Simulation summary

The reaction 1/2 Cl2(g) → Cl(surface) on AlN (10$\bar{1}$0) surface, bare before adsorption, with 4.3 × 10¹⁴ Cl atoms/cm² adsorbed (0.93 nm² surface cell) was studied in HSE06//r²SCAN+rVV10 (remark: not checked against measurements; a rebuilt layer, which a real surface needn't reach), where its coverage-averaged reaction energy, 0 → this coverage equals -1.86 eV and its incremental reaction energy, averaged from 2.2 per nm² up to this coverage equals -2.10 eV. The reaction O(surface) + 2 HF(g) → 2 F(surface) + H2O(g) on rearranged form of fluorinated rutile TiO2(110), with terminal F and bridging F, after replacing 5.2 O per nm² by 2 F each (1.15 nm² surface cell) was studied in HSE06//r²SCAN+rVV10 (remark: not checked against measurements; a rebuilt layer, which a real surface needn't reach; sensitive to the slab's thickness), where its coverage-averaged reaction energy, 0 → this coverage equals -0.86 eV and its incremental reaction energy, averaged from 3.5 per nm² up to this coverage equals -0.96 eV. The reaction O(surface) + F2(g) → 2 F(surface) + 1/2 O2(g) on initially clean monoclinic ZrO$_2$($\bar{1}$11) with 10.5 O per nm² each replaced by 2 F (1.33 nm² surface cell) was studied in rev-vdW-DF2//r²SCAN+rVV10 (remark: not checked against measurements; a rebuilt layer, which a real surface needn't reach), where its coverage-averaged reaction energy, 0 → this coverage equals -4.46 eV. The reaction HF(g) → F(surface) + 1/2 H2(g) on NiAl (110) surface, bare before adsorption, with 8.7 × 10¹⁴ F atoms/cm² adsorbed (0.92 nm² surface cell) was studied in rev-vdW-DF2//r²SCAN+rVV10 (remark: r2SCAN+rVV10 missed its lab check; a rebuilt layer, which a real surface needn't reach), where its coverage-averaged reaction energy, 0 → this coverage equals -1.47 eV. Within HSE06//r²SCAN+rVV10, the reaction H(surface) + 1/2 Br2(g) → Br(surface) + 1/2 H2(g) on mixed H/Br-terminated Si(111), made from the one-H-per-top-Si-atom surface by replacing 0.9 H per nm² with Br (1.15 nm² surface cell) (remark: r2SCAN+rVV10 missed its lab check on metals) is found to have a coverage-averaged reaction energy, 0 → this coverage of -1.28 eV. The reaction 1/2 H2(g) → H(surface) on initially bare Ir(100), after adsorbing 10.2 H per nm² (1.18 nm² cell) was studied in RPBE//r²SCAN+rVV10 (remark: r2SCAN+rVV10 missed its lab check), where its coverage-averaged reaction energy, 0 → this coverage equals -0.52 eV and its incremental reaction energy, averaged from 6.8 per nm² up to this coverage equals -0.56 eV. Within RPBE//r²SCAN+rVV10, the reaction NH2(surface) + HCl(g) → Cl(surface) + NH3(g) on a-Si$_3$N$_4$ with mixed NH$_2$/NH termination (restructured, 2.6 NH$_2$ groups/nm² exchanged for Cl) (1.16 nm² surface cell) (remark: not checked against measurements; its edge-sharing tetrahedra may be unusually reactive; one patch of a glass that a learned potential made) is found to have a coverage-averaged reaction energy, 0 → this coverage of -0.45 eV and an incremental reaction energy, averaged from 1.7 per nm² up to this coverage of -0.33 eV. Within RPBE//r²SCAN+rVV10, the reaction I(g) → I(surface) on initially bare Cu(100), after adsorbing 7.9 I per nm² (1.01 nm² cell) (remark: r2SCAN+rVV10 missed its lab check; a rebuilt layer, which a real surface needn't reach) is found to have a coverage-averaged reaction energy, 0 → this coverage of -1.84 eV. The reaction Cl(g) → Cl(surface) on initially bare Al(100), after adsorbing 12.6 Cl per nm² (1.27 nm² cell) was studied in r²SCAN+rVV10 (remark: this method missed its lab check; a rebuilt layer, which a real surface needn't reach), where its coverage-averaged reaction energy, 0 → this coverage equals -3.71 eV. Within HSE06//r²SCAN+rVV10, the reaction OH(surface) + HCl(g) → Cl(surface) + H2O(g) on OH-terminated 4H-SiC(0001) (one OH per surface Si) with 1.0 OH/nm² replaced by Cl (0.98 nm² surface cell) (remark: r2SCAN+rVV10 missed its lab check on metals; on the hexagonally stacked one of this polytype's two terraces; the starting surface has a lower form) is found to have a coverage-averaged reaction energy, 0 → this coverage of 0.43 eV. Within RPBE//r²SCAN+rVV10, the reaction HF(g) → HF(surface, split or whole) on initially bare GaAs(110), after adsorbing 8.9 HF per nm² (1.35 nm² cell) (remark: r2SCAN+rVV10 missed its lab check on metals) is found to have a coverage-averaged reaction energy, 0 → this coverage of -0.42 eV and an incremental reaction energy, averaged from 6.7 per nm² up to this coverage of -0.28 eV. The reaction HCl(g) → HCl(surface, split or whole) on hydroxylated monoclinic HfO2(-111), with 2.3 terminal OH and 2.3 bridging OH per nm², after adsorbing 0.8 HCl per nm² (1.31 nm² cell) was studied in RPA@PBEsol//r²SCAN+rVV10 (remark: not checked against measurements), where its coverage-averaged reaction energy, 0 → this coverage equals -1.77 eV. The reaction HF(g) → HF(surface, split or whole) on hydroxylated β-Ga2O3(010), with 5.8 terminal OH and 5.8 bridging OH per nm², after adsorbing 1.5 HF per nm² (1.37 nm² cell) was studied in rev-vdW-DF2//r²SCAN+rVV10 (remark: not checked against measurements), where its coverage-averaged reaction energy, 0 → this coverage equals -1.26 eV and its incremental reaction energy, averaged from 0.7 per nm² up to this coverage equals -1.23 eV. Within HSE06//r²SCAN+rVV10, the reaction O(surface) + 2 HCl(g) → 2 Cl(surface) + H2O(g) on initially bare amorphous InGaZnO4, after replacing 6.0 O per nm² by 2 Cl each (1.16 nm² cell) (remark: not checked against measurements; a rebuilt layer, which a real surface needn't reach; one patch of a glass that a learned potential made) is found to have a coverage-averaged reaction energy, 0 → this coverage of -1.86 eV and an incremental reaction energy, averaged from 3.4 per nm² up to this coverage of -1.43 eV. The reaction H(g) → H(surface) on initially bare Ni(110), after adsorbing 8.8 H per nm² (0.68 nm² cell) was studied in RPBE//r²SCAN+rVV10 (remark: r2SCAN+rVV10 missed its lab check; its electronic state is in doubt), where its coverage-averaged reaction energy, 0 → this coverage equals -2.52 eV. The reaction HF(g) → HF(surface, split or whole) on rearranged configuration of a-SiO$_2$ with surface OH after HF adsorption at 2.8 molecules/nm² (1.45 nm² surface cell) was studied in (RPA+rSE)@PBEsol//r²SCAN+rVV10 (remark: not checked against measurements; a rebuilt layer, which a real surface needn't reach; one patch of a glass that a learned potential made), where its coverage-averaged reaction energy, 0 → this coverage equals -0.97 eV. Within rev-vdW-DF2//r²SCAN+rVV10, the reaction OH(surface) + HF(g) → F(surface) + H2O(g) on rearranged configuration of the OH-covered amorphous Al$_2$O$_3$ surface after exchange of 0.9 OH groups per nm² for F (1.11 nm² surface cell) (remark: not checked against measurements; one patch of a glass that a learned potential made) is found to have a coverage-averaged reaction energy, 0 → this coverage of -0.55 eV. The reaction H(surface) + HF(g) → F(surface) + H2(g) on Si0.5Ge0.5(100)-(2×1), with one H on each dimer atom, after replacing 6.5 H per nm² by F (1.23 nm² cell) was studied in HSE06//r²SCAN+rVV10 (remark: r2SCAN+rVV10 missed its lab check on metals; a rebuilt layer, which a real surface needn't reach; one random arrangement of the alloy), where its coverage-averaged reaction energy, 0 → this coverage equals -0.59 eV and its incremental reaction energy, averaged from 4.9 per nm² up to this coverage equals -0.46 eV. Within HSE06//r²SCAN+rVV10, the reaction N(surface) + 3/2 Cl2(g) → 3 Cl(surface) + 1/2 N2(g) on initially bare GaN(10-10), after replacing 1.0 N per nm² by 3 Cl each (0.99 nm² cell) (remark: not checked against measurements) is found to have a coverage-averaged reaction energy, 0 → this coverage of -6.04 eV. The reaction 1/2 Cl2(g) → Cl(surface) on RuAl (110) surface, bare before adsorption, with 12.0 × 10¹⁴ Cl atoms/cm² adsorbed (1.00 nm² surface cell) was studied in rev-vdW-DF2//r²SCAN+rVV10 (remark: r2SCAN+rVV10 missed its lab check; a rebuilt layer, which a real surface needn't reach; r2SCAN+rVV10's magnetism here may be an artefact), where its coverage-averaged reaction energy, 0 → this coverage equals -1.90 eV and its incremental reaction energy, averaged from 8.0 per nm² up to this coverage equals -1.30 eV. The reaction O(surface) + F2(g) → 2 F(surface) + 1/2 O2(g) on fluorinated bixbyite In$_2$O$_3$(111) with 3.4 bridging F/nm², after substituting 2 F for each of 1.7 O/nm² (1.78 nm² surface cell) was studied in RPBE//r²SCAN+rVV10 (remark: not checked against measurements), where its coverage-averaged reaction energy, 0 → this coverage equals -3.88 eV. The reaction 1/2 O2(g) → O(surface) on initially bare Ge(100), with buckled dimers (p(2×2)), after adsorbing 18.8 O per nm² (1.28 nm² cell) was studied in HSE06//r²SCAN+rVV10 (remark: r2SCAN+rVV10 missed its lab check on metals; a rebuilt layer, which a real surface needn't reach), where its coverage-averaged reaction energy, 0 → this coverage equals -2.58 eV and its incremental reaction energy, averaged from 12.5 per nm² up to this coverage equals -2.49 eV. Within RPBE//r²SCAN+rVV10, the reaction I(g) → I(surface) on initially clean Pt(111) after adsorption of 3.7 I atoms per nm² (0.80 nm² surface cell) (remark: r2SCAN+rVV10 missed its lab check; r2SCAN+rVV10's magnetism here may be an artefact) is found to have a coverage-averaged reaction energy, 0 → this coverage of -2.04 eV. The reaction 1/2 Cl2(g) → Cl(surface) on InP (110) surface, bare before adsorption, with 8.2 × 10¹⁴ Cl atoms/cm² adsorbed (1.47 nm² surface cell) was studied in rev-vdW-DF2//r²SCAN+rVV10 (remark: r2SCAN+rVV10 missed its lab check on metals; a rebuilt layer, which a real surface needn't reach), where its coverage-averaged reaction energy, 0 → this coverage equals -1.62 eV and its incremental reaction energy, averaged from 5.4 per nm² up to this coverage equals -1.27 eV.